DFT results

Compound, Symmetry, Case, Method, Remark, Result
scandium digermanide, "Cmcm, No. 63", "relaxed using the r2SCAN functional, c the shortest axis and b the longest", r2SCAN+SOC + Boltzmann transport with a constant mean free path, the same calculation in r2SCAN missed its lab check; a component's sign depends on the scattering that is assumed; so anisotropic that a polycrystal's value can lie far from the mean, ordinary weak-field Hall coefficient at 295 K (negative if electron-like) (field along a) 1.33 ×10⁻¹⁰ m³/C; ordinary weak-field Hall coefficient at 295 K (negative if electron-like) (field along b) 0.913 ×10⁻¹⁰ m³/C; ordinary weak-field Hall coefficient at 295 K (negative if electron-like) (field along c) 3.71 ×10⁻¹⁰ m³/C; ordinary weak-field Hall coefficient at 295 K (negative if electron-like) (averaged over directions) 1.99 ×10⁻¹⁰ m³/C
Au1 Li1 Mg1 Sn1, "F-43m, No. 216", structure optimized with r2SCAN, PBEsol + Boltzmann transport with a constant mean free path, the same calculation in r2SCAN missed its lab check; the lattice has imaginary phonons at 295 K in one or more functionals, ordinary weak-field Hall coefficient at 295 K (negative if electron-like) 1.64 ×10⁻¹⁰ m³/C
P4 Rh6 Sc1, "P-6, No. 174", structure optimized with r2SCAN, PBEsol + Boltzmann transport with a constant mean free path, the same calculation in r2SCAN missed its lab check; so anisotropic that a polycrystal's value can lie far from the mean, ordinary weak-field Hall coefficient at 295 K (negative if electron-like) (field along a) -4.93 ×10⁻¹⁰ m³/C; ordinary weak-field Hall coefficient at 295 K (negative if electron-like) (field along c) -3.38 ×10⁻¹⁰ m³/C; ordinary weak-field Hall coefficient at 295 K (negative if electron-like) (averaged over directions) -4.41 ×10⁻¹⁰ m³/C
La2B3Cl, P-6m2, r2SCAN structure, LAK + Boltzmann transport with a constant relaxation time, the same calculation in r2SCAN missed its lab check on Hall coefficients for a constant mean free path; the mean Hall coefficient's sign depends on the scattering that is assumed, ordinary weak-field Hall coefficient at 295 K (negative if electron-like) (field along a) 6.50 ×10⁻¹⁰ m³/C; ordinary weak-field Hall coefficient at 295 K (negative if electron-like) (field along c) 34.2 ×10⁻¹⁰ m³/C; ordinary weak-field Hall coefficient at 295 K (negative if electron-like) (averaged over directions) 15.7 ×10⁻¹⁰ m³/C
rocksalt yttrium monoselenide, -, structure optimized with r2SCAN, r2SCAN+SOC + Boltzmann transport with a constant relaxation time, the same calculation in r2SCAN missed its lab check on Hall coefficients for a constant mean free path; the lattice has imaginary phonons at 295 K in one or more functionals, ordinary weak-field Hall coefficient at 295 K (negative if electron-like) -2.39 ×10⁻¹⁰ m³/C
Rh1 Si1 Ta1, "Pnma, No. 62", "crystal structure from r2SCAN, cell edges b, a, c in order of increasing length", r2SCAN+SOC + Boltzmann transport with a constant relaxation time, the same calculation in r2SCAN missed its lab check on Hall coefficients for a constant mean free path; the mean Hall coefficient's sign depends on the scattering that is assumed, ordinary weak-field Hall coefficient at 295 K (negative if electron-like) (field along a) -11.2 ×10⁻¹⁰ m³/C; ordinary weak-field Hall coefficient at 295 K (negative if electron-like) (field along b) 5.55 ×10⁻¹⁰ m³/C; ordinary weak-field Hall coefficient at 295 K (negative if electron-like) (field along c) -28.8 ×10⁻¹⁰ m³/C; ordinary weak-field Hall coefficient at 295 K (negative if electron-like) (averaged over directions) -11.5 ×10⁻¹⁰ m³/C
B1 yttrium arsenide, -, structure optimized with r2SCAN, HSE06 + Boltzmann transport with a constant relaxation time, the same calculation in r2SCAN missed its lab check on Hall coefficients for a constant mean free path; the mean Hall coefficient's sign depends on the scattering that is assumed, ordinary weak-field Hall coefficient at 295 K (negative if electron-like) -15.2 ×10⁻¹⁰ m³/C
Co1 Si2 Y1, "Cmcm, No. 63", "relaxed using the r2SCAN functional, c the shortest axis and b the longest", LAK + Boltzmann transport with a constant mean free path, the same calculation in r2SCAN missed its lab check; so anisotropic that a polycrystal's value can lie far from the mean, ordinary weak-field Hall coefficient at 295 K (negative if electron-like) (field along a) 2.50 ×10⁻¹⁰ m³/C; ordinary weak-field Hall coefficient at 295 K (negative if electron-like) (field along b) 0.751 ×10⁻¹⁰ m³/C; ordinary weak-field Hall coefficient at 295 K (negative if electron-like) (field along c) 1.78 ×10⁻¹⁰ m³/C; ordinary weak-field Hall coefficient at 295 K (negative if electron-like) (averaged over directions) 1.68 ×10⁻¹⁰ m³/C